r2SCAN+U+rVV10 gives VSn2Cl6 (No. 14) a heat of formation of -1.30 eV/atom.
r2SCAN+rVV10 gives TiCs2Sb2 (No. 72) a heat of formation of -0.61 eV/atom.
r²SCAN gives Zr5Ge3 (No. 193) a heat of formation of -0.87 eV/atom.
r2SCAN+rVV10 predicts that AgGa2Te3I (Cm) has a heat of formation of -0.36 eV/atom.